First-principles data

Compound; Symmetry; System; Method; Remark; Result
Ge2As2Te5; P-3m1; neutral Te vacancy (next to 3 As), 36-atom cell; LDA; doubtful: the moment doesn't fit the electron count, so bands are partly filled on this k-mesh; "net spin moment of the cell 1.514 μB; largest spin moment on one atom 0.290 μB"
monoclinic GeSi2; Cm; neutral Si monovacancy (VSi) (site 2 of 8), 36-atom cell; PBE; doubtful; "net spin moment of the cell 0.444 μB; largest spin moment on one atom 0.069 μB"
rhodochrosite (manganese carbonate); -; neutral interstitial O (O_i), 40-atom cell; PBE+U; -; "net spin moment of the cell 0.000 μB; largest spin moment on one atom 4.688 μB"
O3-type sodium chromium disulfide; -; neutral S monovacancy (VS), 28-atom cell; r2SCAN+rVV10; -; "net spin moment of the cell 21 μB; largest spin moment on one atom 2.829 μB"
β-lithium antimonide; -; neutral H interstitial (H_i), 32-atom cell; PBEsol; doubtful; "net spin moment of the cell 0.093 μB; largest spin moment on one atom 0.012 μB"
cubic SnSe2O6; Pa-3; vanadium at the Sn position, 1 in 4; PBE; -; "net spin moment of the cell 0.999 μB; largest spin moment on one atom 0.954 μB"
Li2ZnSnSe4; I-4; Fe substituting for Zn, 1 in 4; PBE; -; "net spin moment of the cell 3.999 μB; largest spin moment on one atom 3.245 μB"
tetragonal ordered Mg0.5Zn0.5O; P4/mmm; N at the O position (NO) (next to 4 Mg and 2 Zn), 1 in 16; r2SCAN; -; "net spin moment of the cell 1 μB; largest spin moment on one atom 0.403 μB"
bixbyite indium oxide; -; neutral In monovacancy (VIn) (site 1 of 2), 40-atom cell; r2SCAN; -; "net spin moment of the cell 3.001 μB; largest spin moment on one atom 0.317 μB"
monoclinic YScTa2O8; P2; F at the O position (FO) (next to 2 Ta and 1 Y), 6.25% F; r2SCAN; -; net spin moment of the cell 1 μB
half-Heusler ZrCoBi; -; neutral Bi on the Co site (BiCo), 24-atom cell; r2SCAN; doubtful: the moment doesn't fit the electron count, so bands are partly filled on this k-mesh; "net spin moment of the cell 1.378 μB; largest spin moment on one atom 0.172 μB"
orthorhombic ordered Hf0.5Zr0.5O2; Cmmm; neutral Hf monovacancy (VHf), 24-atom cell; RPBE; doubtful; net spin moment of the cell 3.998 μB